Simulation summary

Task: estimate the r2SCAN+rVV10 result for Fe_2 cluster on 1L-WSe₂ (most stable isomer lying flat on the surface) (remark: the flat form isn't level).
Answer: shortest Fe-Fe distance in the cluster 2.21 Å, d_min to surface Se 2.31 Å, Bader net charge on the supported cluster (positive = electron-deficient) 0.53 e, Hirshfeld net spin population N↑ − N↓ of the cluster 6.2 μB and binding energy of the cluster to the surface, relative to the free cluster in the same frozen geometry (positive if bound) 1.50 eV